Simulation summary

* gas-phase dissociative electron attachment e⁻ + Rh(MeCp)(C2H4) → Rh(C2H4) + MeCp⁻: PBE0-D3(BJ)//ωB97X-D3(BJ) (remark: not checked against measurements) thermochemical threshold at 0 K 1.59 eV
* amorphous SiO2 with 4.1 OH per nm², reaction O-H* + MoO2Cl2 → O-MoO2Cl* + HCl at a full inhibitor layer of dichlorodimethylsilane (bound by SiMe2Cl2 + H* → SiC2H6Cl* + HCl; 2.8 per nm²), less one molecule per cell,, 1.45 nm² cell: r2SCAN+rVV10 (remark: one patch of a glass that a learned potential made; the slab has a lower form) H–Cl distance of the forming or breaking bond in the activated complex 1.48 Å, Mo–O distance of the forming or breaking bond in the activated complex 2.00 Å, O–H distance of the forming or breaking bond in the activated complex 1.30 Å, Mo–Cl distance of the forming or breaking bond in the activated complex 2.77 Å
* splitting of BHOC(CH₃)(CHC(CH₃)(O))* on Ru(10-11) into co-product adsorbates acetylacetonate (acac*) and BH*, acac: acetylacetonate: r2SCAN+rVV10//rev-vdW-DF2 (remark: not checked against measurements) Δ_rE for separately adsorbed species -0.49 eV
* gas-phase dissociative ionization e⁻ + ZrF4(PMe3) → ZrF3(PMe3) + F⁺ + 2 e⁻: r2SCAN-D4//ωB97X-D3(BJ) (remark: not checked against measurements) thermochemical threshold at 0 K 24.16 eV
* the reaction Al(CH3)Br* → AlBr* + CH3* on Mo(321): rev-vdW-DF2 (remark: further bonds break past the saddle) length of the breaking Al-C bond in the transition state 2.70 Å, TS imaginary mode frequency with a frozen slab (absolute value) 86 1/cm, net Bader charge of the adsorbate at the transition state -0.14 e, zero-point energy contribution to the forward activation barrier -0.01 eV
* IrO(CH₂CHCHCH₂)* on Ir(111): r2SCAN+rVV10//rev-vdW-DF2 (remark: the same calculation in rev-vdW-DF2 missed its lab check) formation energy referenced to solid Ir and gas-phase CH₄, H₂O and H₂ 4.37 eV
* the transition state of the gas-phase abstraction Ru(EtCp)(dmpd) + H → Ru(CH3C(CH2)CHC(CH2)CH2)(EtCp) + H2, doublet path; dmpd: 2,4-dimethylpentadienyl: ωB97X-D3(BJ) length of the C-H bond being cleaved 1.33 Å, Mayer bond order of the breaking C–H bond 0.51, H–H bond-forming distance 0.97 Å, Mayer bond order for the newly forming hydrogen–hydrogen bond 0.47
* bare Ru(0001) compared with AlN(0001) (0.75 ML NH₂ and 0.25 ML NH₃ on the top-layer Al sites), initial uptake of bis(ethylcyclopentadienyl)ruthenium after the inhibitor butanal (100 Pa; a layer with a one-molecule gap in each cell wherever it stays), precursor supplied at 10 Pa: transition-state theory on rev-vdW-DF2//r2SCAN+rVV10 (no better than guessing on published processes) (remark: this method missed its lab check on sticking probabilities; first steps on ideal surfaces, not a film's selectivity; this approach missed its lab check on selectivity; uptake on AlN is rough; uptake on Ru(0001) may be too high) decadic logarithm of the uptake rate ratio r(Ru(0001))/r(AlN) at 150 °C 36.9, decadic logarithm of the uptake rate ratio r(Ru(0001))/r(AlN) at 250 °C 30.3, decadic logarithm of the uptake rate ratio r(Ru(0001))/r(AlN) at 350 °C 25.3
* ZB InAs, Liᵢ, N_defect = 1e20 cm^-3, charge state +1, free-carrier scattering omitted: PBEsol (partly with r2SCAN force constants) + T-matrix and Boltzmann transport (remark: the same calculation in r2SCAN missed its lab check on dopants that give free carriers; the defect's scattering is probably a little low; the host's gap nearly or wholly closes in this functional) lattice thermal conductivity κ_L at room temperature with the defect modeled as a massless force-constant perturbation 16.8 W m-1 K-1
* m-HfO₂, (V(O)–F(O)) defect complex, first O site 3-coordinate by Hf, mean 2.08 Å, second O site 3-coordinate by Hf, mean 2.08 Å, spin-only moments 1 μB (charge +2) and 0 μB (charge +1), charge +1 in a higher-lying local minimum: DD-r2SCAN + one-dimensional multiphonon theory with HSE06 coupling (remark: the pair isn't bound at some charges; other routes probably dominate; such values missed their lab check badly, and real capture can be far faster) direct MPE electron capture cross section at room temperature (initial charge +2) 1.2e-18 cm²
* gas-phase reaction SiH3(NSi2H6) + NH3 → SiH3(NH2) + disilazane, NSi2H6: disilylamido: ωB97M(2)//PBE0-D3(BJ) (remark: not checked against measurements) ΔH(298 K) of reaction 15.4 kJ mol⁻¹
* magnesium-doped wurtzite ZnS (8.33% of cation sites), fully relaxed, single Zn₄₄Mg₄S₄₈ SQS: r2SCAN+rVV10 (remark: not checked against measurements) piezoelectrically stiffened longitudinal sound velocity along the c axis 6.11 km s⁻¹
* Ga(NMe2)3 adsorbed on hydroxylated β-Ga2O3(010), with 5.8 terminal OH and 5.8 bridging OH per nm², molecular adsorption, coverage 0.73 nm⁻²: r2SCAN+rVV10 (remark: at best metastable, as a reacted form is lower in r2SCAN+rVV10) net Bader charge of the adsorbate 0.14 e, shift in the local vacuum level above the surface upon adsorption -0.23 eV
* Ag adatom on bare TiC(100), no chemical reaction with the support: PBEsol (remark: the same calculation in r2SCAN+rVV10 missed its lab check) binding energy relative to the free atom (positive = bound) 1.82 eV
* reaction Co(CO)* → Co* + CO* on Co/Si-terminated CoSi(100) precovered with 9.4 SiCl per nm², cell cross-section 1.17 nm^2: harmonic transition-state theory on rev-vdW-DF2 (remark: this method missed its lab check on clean surfaces' barriers; the layer rearranges into a higher form than its reference, and a lower one may exist; the barrier may be too high, as the path starts above the reactants' lowest state) log₁₀ of the forward rate constant k_f (s⁻¹) at 200 °C -2.4, log₁₀ of the forward rate constant k_f (s⁻¹) at 300 °C 0.6, log₁₀ of the forward rate constant k_f (s⁻¹) at 400 °C 2.8, log10(k_rev/s⁻¹) at 300 °C, per site at unit coverages 2.6
* amorphous InGaZnO4, In atom (bonded to 5 O; 3.20 Å from the defect) at interstitial H (charge -1; as H on metal; nearest metals Zn at 1.6 Å, Zn at 1.7 Å, In at 3.2 Å, In at 3.2 Å and Ga at 3.3 Å): r2SCAN (remark: such values missed their lab check, which had only other elements; a learned potential made the glass; usually not the lowest form at this charge) ¹¹⁵In NMR quadrupolar coupling parameter C_Q -143 MHz, asymmetry parameter η of the electric field gradient tensor 0.11